Calculations on a neutral Al vacancy (site 2 of 2) in HfZr12Al3 (P4/mmm) (32-atom cell, from the pure elements) with SevenNet-0 (machine-learned potential) yield an E_form of 2.75 eV.
Calculations on a neutral nickel monovacancy in AlNiTi2 (P4/mmm, no. 123) (32-atom cell, μi = μi(pure element)) with r2SCAN+rVV10 yield an E_form of 1.83 eV.
Calculations on neutral zinc on the silver site (site 2 of 3) in Ag4Ga3La2Zn (P-4m2, no. 115) (30-atom cell, μi = μi(pure element)) with DFT-PBEsol yield an E_form of -0.21 eV.
Calculations on a neutral Se vacancy (site 1 of 3) in HfSn2Se6 (P-3m1) (36-atom cell, from the pure elements) with DFT (LDA) (remark: doubtful: it includes the strain energy of another functional's geometry) yield an E_form of 3.80 eV.
Calculations on neutral silicon on the palladium site (3-fold site) in Pd2PtRu3Si3 (Pm, no. 6) (36-atom cell, μi = μi(pure element)) with rev-vdW-DF2 (remark: doubtful: it includes the strain energy of another functional's geometry) yield an E_form of 0.00 eV.
With N12, we obtain for neutral zinc on the antimony site in BiO6SbZn2 (R-3, no. 148) (40-atom cell, μi = μi(pure element)) an E_form of 4.37 eV.
With DFT-HSE06, we obtain for a neutral aluminum monovacancy in Al3Mg2Ni (P63/mmc, no. 194) (36-atom cell, μi = μi(pure element)) (remark: doubtful: it includes the strain energy of another functional's geometry) an E_form of 0.95 eV.
With MACE-MPA-0 (machine-learned potential), we obtain for neutral indium on the yttrium site in In7Y (Fm-3m, no. 225) (Y-rich limit, 32-atom supercell) an E_form of 2.29 eV.